r2SCAN predicts that Sc2TiRuAl2 (I4mm) has a mean density of states in a window of roughly ±0.4 eV centred on E_F of 0.463 states/eV per atom, an ω_max(Γ) of the simulation cell of 360.9 1/cm and a ΔH_mix relative to Sc3RuAl2 (P4/mmm) and Ti3RuAl2 (P4/mmm) of 10.92 meV atom⁻¹. HSE06 gives Sr2Au2Sn (C2/m) a mean density of states in a window of roughly ±0.4 eV centred on E_F of 0.239 states/eV per atom and an ω_max(Γ) of the simulation cell of 135.2 1/cm. SOGGA predicts that Lu10CuAu (I4/mmm) (-1.2% uniaxial strain along [001]) has a mean density of states in a window of roughly ±0.4 eV centred on E_F of 1.252 states/eV per atom, a total energy per atom referenced to zero strain of 0.803 meV atom⁻¹ and a uniaxial normal stress (compression negative) of -0.635 GPa. HISS gives NiPtAl4 (P4/mmm) a mean density of states in a window of roughly ±0.4 eV centred on E_F of 0.326 states/eV per atom and a ΔH_mix relative to PtAl2 (Fm-3m) and NiAl2 (Fm-3m) of 7.450 meV atom⁻¹. v2-sregTM predicts that ordered Sr5Mg0.5Cd0.5 (I4/mmm) (lattice parameters set to Ca10MgCd values) has a mean density of states in a window of roughly ±0.4 eV centred on E_F of 1.157 states/eV per atom. LDA gives FeB-type hafnium monosilicide a mean density of states in a window of roughly ±0.4 eV centred on E_F of 0.286 states/eV per atom. r2SCAN predicts that W3Zn2CdMg6 (Fmmm) has a mean density of states in a window of roughly ±0.4 eV centred on E_F of 0.791 states/eV per atom. BEEF-vdW gives Ni6In5Sn (R32) a mean density of states in a window of roughly ±0.4 eV centred on E_F of 0.569 states/eV per atom and a ΔH_mix relative to NiSn (P63/mmc) and NiIn (P63/mmc) of -0.836 meV atom⁻¹. HSE06 gives Zr2AgCu (P4mm) a mean density of states in a window of roughly ±0.4 eV centred on E_F of 0.464 states/eV per atom and an ω_max(Γ) of the simulation cell of 220.1 1/cm. HSE06 gives SrCuAs (P-6m2) a mean density of states in a window of roughly ±0.4 eV centred on E_F of 0.095 states/eV per atom. HSE12 predicts that MnFe2Al2In (I4/mmm) (remark: doubtful: the cell isn't fully relaxed) has a mean density of states in a window of roughly ±0.4 eV centred on E_F of 0.284 states/eV per atom, a spin polarization around the Fermi energy of -33.90 % and a largest local magnetic moment (spin contribution) of 4.367 μ_B. LAK predicts that Sr4Ir2Pt2C3N (Fmmm) has a mean density of states in a window of roughly ±0.4 eV centred on E_F of 0.329 states/eV per atom.